DFT results

## Ba2BiTaO6 (C2/m), -1.5% biaxial strain in the (100) plane, other dimensions held
WC results
total energy per atom referenced to zero strain: 7.899 meV/atom
average in-plane stress (σ_xx + σ_yy)/2 (tensile > 0): -5.582 GPa